First-principles data

F-substituted hexagonal La2O3(0001), initially bare, with 1.7 O per nm² each swapped for 2 F, removal of one surface atom as LaF3(g), simulation cell with a 1.20 nm² cross-section parallel to the surface
functional: RPBE//r2SCAN+rVV10
remark: not checked against measurements; an upper bound
energy cost of removal at the easiest site found, with any ligands abstracted from the surface: 3.86 eV

Cl-terminated Ge(111) (one Cl per top Ge atom) with 9.6 Cl per nm² additionally adsorbed, removal of one surface atom as GeCl2(g), simulation cell with a 1.25 nm² cross-section parallel to the surface
functional: r2SCAN+rVV10
remark: not checked against measurements; a rebuilt layer, which a real surface needn't reach; an upper bound
energy cost of removal at the easiest site found, with any ligands abstracted from the surface: 2.01 eV

initially bare Au(100), after adsorbing 3.0 I per nm², removal of one surface atom as AuI(g), 1.34 nm² cell
functional: r2SCAN+rVV10
remark: not checked against measurements; an upper bound
energy cost of removal at the easiest site found, with any ligands abstracted from the surface: 3.84 eV

reconstructed α-cristobalite SiO2(101) bearing NH2, after adsorption of 3.7 HCl/nm², removal of one surface atom as H2O(g), simulation cell with a 1.63 nm² cross-section parallel to the surface
functional: RPBE//r2SCAN+rVV10
remark: not checked against measurements; an upper bound; the surface is metastable, as it has a lower form
energy cost of removal at the easiest site found, with any ligands abstracted from the surface: 4.60 eV

initially bare MgO(100), after adsorbing 8.5 HBr per nm², removal of one surface atom as H2O(g), 1.41 nm² cell
functional: HSE06//r2SCAN+rVV10
remark: not checked against measurements; a rebuilt layer, which a real surface needn't reach; an upper bound
energy cost of removal at the easiest site found, with any ligands abstracted from the surface: 2.49 eV

β-Si3N4(0001) with 6.0 NH2 and 6.0 NH per nm², after adsorbing 5.3 HF per nm², removal of one surface atom as SiF4(g), simulation cell with a 1.50 nm² cross-section parallel to the surface
functional: r2SCAN+rVV10
remark: not checked against measurements; an upper bound
energy cost of removal at the easiest site found, with any ligands abstracted from the surface: 7.15 eV

initially clean (100) surface of cubic TaN after 7.8 N per nm² were each replaced by 3 F, removal of one surface atom as TaF5(g), simulation cell with a 0.77 nm² cross-section parallel to the surface
functional: rev-vdW-DF2//r2SCAN+rVV10
remark: not checked against measurements; a rebuilt layer, which a real surface needn't reach; an upper bound; r2SCAN+rVV10's magnetism here may be an artefact; the slab may be too thin; the starting surface has a lower form
energy cost of removal at the easiest site found, with any ligands abstracted from the surface: 5.15 eV

initially clean α-Al2O3(1-102) surface after adsorption of 6.6 HBr molecules per nm², removal of one surface atom as AlBr3(g), simulation cell with a 1.22 nm² cross-section parallel to the surface
functional: HSE06//r2SCAN+rVV10
remark: not checked against measurements; a rebuilt layer, which a real surface needn't reach; an upper bound
energy cost of removal at the easiest site found, with any ligands abstracted from the surface: 2.00 eV

NH2/NH3-terminated GaN(0001) (3:1, one ligand on every top Ga) after HF adsorption at 3.8 nm⁻², removal of one surface atom as GaF3(g), simulation cell with a 1.05 nm² cross-section parallel to the surface
functional: r2SCAN+rVV10
remark: not checked against measurements; an upper bound; the polar slab has an unscreened field
energy cost of removal at the easiest site found, with any ligands abstracted from the surface: 7.30 eV

Ta(110) slab, initially bare, with O surface coverage of 3.3 atoms per square nanometre, removal of one surface atom as TaO2(g), simulation cell with a 0.92 nm² cross-section parallel to the surface
functional: r2SCAN+rVV10
remark: not checked against measurements; an upper bound
energy cost of removal at the easiest site found, with any ligands abstracted from the surface: 10.59 eV

clean (2×2) adatom-reconstructed Si(111) surface, with rest atoms, after uptake of 1.3 F atoms/nm², removal of one surface atom as SiF2(g), simulation cell with a 1.53 nm² cross-section parallel to the surface
functional: r2SCAN+rVV10
remark: not checked against measurements; an upper bound
energy cost of removal at the easiest site found, with any ligands abstracted from the surface: 3.71 eV

W(110) slab, initially bare, with Br surface coverage of 14.2 atoms per square nanometre, removal of one surface atom as WBr3(g), simulation cell with a 0.85 nm² cross-section parallel to the surface
functional: r2SCAN+rVV10
remark: not checked against measurements; a rebuilt layer, which a real surface needn't reach; an upper bound
energy cost of removal at the easiest site found, with any ligands abstracted from the surface: 1.14 eV

Nb(110) slab, initially bare, with S surface coverage of 1.1 atoms per square nanometre, removal of one surface atom as Nb(g), simulation cell with a 0.92 nm² cross-section parallel to the surface
functional: RPBE//r2SCAN+rVV10
remark: not checked against measurements; an upper bound
energy cost of removal at the easiest site found, with any ligands abstracted from the surface: 7.69 eV

Pd(111) slab, initially bare, with F surface coverage of 7.6 atoms per square nanometre, removal of one surface atom as PdF2(g), simulation cell with a 0.79 nm² cross-section parallel to the surface
functional: r2SCAN+rVV10
remark: not checked against measurements; a rebuilt layer, which a real surface needn't reach; an upper bound; its electronic state is in doubt; r2SCAN+rVV10's magnetism here may be an artefact
energy cost of removal at the easiest site found, with any ligands abstracted from the surface: 3.98 eV

asymmetric-dimer Si0.5Ge0.5(100)-p(2×2) dosed from the pristine state to 3.3 adsorbed H per nm², removal of one surface atom as SiH(g), simulation cell with a 1.23 nm² cross-section parallel to the surface
functional: RPBE//r2SCAN+rVV10
remark: not checked against measurements; an upper bound; one random arrangement of the alloy
energy cost of removal at the easiest site found, with any ligands abstracted from the surface: 5.24 eV

originally bare rutile-type GeO2(110) slab with 8.4 O nm⁻² removed and 2 F added in place of each, removal of one surface atom as GeF4(g), simulation cell with a 1.07 nm² cross-section parallel to the surface
functional: RPBE//r2SCAN+rVV10
remark: not checked against measurements; an upper bound; sensitive to the slab's thickness
energy cost of removal at the easiest site found, with any ligands abstracted from the surface: -0.13 eV

Ir(111)-(2×2)-O (0.25 ML O in fcc hollows) with 11.8 F per nm² adsorbed, removal of one surface atom as IrF4(g), simulation cell with a 1.02 nm² cross-section parallel to the surface
functional: rev-vdW-DF2//r2SCAN+rVV10
remark: not checked against measurements; a rebuilt layer, which a real surface needn't reach; an upper bound; r2SCAN+rVV10's magnetism here may be an artefact
energy cost of removal at the easiest site found, with any ligands abstracted from the surface: 2.05 eV

H adsorbed on clean GaAs(110), coverage 11.8 nm⁻², removal of one surface atom as GaH2(g), simulation cell with a 1.35 nm² cross-section parallel to the surface
functional: HSE06//r2SCAN+rVV10
remark: not checked against measurements; a rebuilt layer, which a real surface needn't reach; an upper bound
energy cost of removal at the easiest site found, with any ligands abstracted from the surface: 3.69 eV

otherwise bare amorphous InGaZnO4 slab carrying 6.0 adsorbed HCl per nm², removal of one surface atom as ZnCl2(g), simulation cell with a 1.16 nm² cross-section parallel to the surface
functional: rev-vdW-DF2//r2SCAN+rVV10
remark: not checked against measurements; a rebuilt layer, which a real surface needn't reach; an upper bound; one patch of a glass that a learned potential made
energy cost of removal at the easiest site found, with any ligands abstracted from the surface: 2.08 eV

initially bare 4H-SiC(11-20), after adsorbing 11.2 H per nm², removal of one surface atom as SiH4(g), 1.07 nm² cell
functional: RPBE//r2SCAN+rVV10
remark: not checked against measurements; an upper bound
energy cost of removal at the easiest site found, with any ligands abstracted from the surface: 6.27 eV

rearranged form of hydroxylated tetragonal SrTiO3(001), SrO-ended, with OH that bridge two Sr and lattice OH, after adsorbing 6.6 HCl per nm², removal of one surface atom as H2O(g), 1.21 nm² cell
functional: r2SCAN+rVV10
remark: not checked against measurements; a rebuilt layer, which a real surface needn't reach; an upper bound
energy cost of removal at the easiest site found, with any ligands abstracted from the surface: 1.10 eV

rearranged form of amorphous Ta2O5 with OH, after adsorbing 0.8 HCl per nm², removal of one surface atom as H2O(g), 1.27 nm² cell
functional: rev-vdW-DF2//r2SCAN+rVV10
remark: not checked against measurements; an upper bound; one patch of a glass that a learned potential made; the starting surface has a lower form
energy cost of removal at the easiest site found, with any ligands abstracted from the surface: 1.24 eV

H adsorbed on clean NbN(100), coverage 15.5 nm⁻², removal of one surface atom as NH3(g), simulation cell with a 0.78 nm² cross-section parallel to the surface
functional: r2SCAN+rVV10
remark: not checked against measurements; a rebuilt layer, which a real surface needn't reach; an upper bound
energy cost of removal at the easiest site found, with any ligands abstracted from the surface: 1.51 eV

hydroxylated bixbyite Y2O3(111), with 3.1 bridging OH per nm², after adsorbing 1.0 HF per nm², removal of one surface atom as H2O(g), 1.94 nm² cell
functional: RPBE//r2SCAN+rVV10
remark: not checked against measurements; a rebuilt layer, which a real surface needn't reach; an upper bound
energy cost of removal at the easiest site found, with any ligands abstracted from the surface: 1.43 eV